Computed values

Crystal & Symmetry & Theory & Result \\
\hline
CuHg2GaS4 & I-4 & HSE & calculated smallest direct gap 0.98 eV; calculated band gap with SOC 0.97 eV \\
orthorhombic mercury zinc telluride HgZnTe$_{2}$ & Pna2$_{1}$, orthorhombic & HSE & calculated smallest direct gap 1.02 eV \\
orthorhombic silver gold gallium sulfide AgAuGa$_{2}$S$_{4}$ & Pbam, orthorhombic & r²SCANh & calculated smallest direct gap 2.08 eV; calculated band gap with SOC 2.02 eV; mass density 5.39 g/cm³; energy above the lowest-energy combination of other phases 18 meV per atom \\
Ca3PbS4 & I4/mmm & r²SCAN+rVV10 & calculated smallest direct gap 1.84 eV \\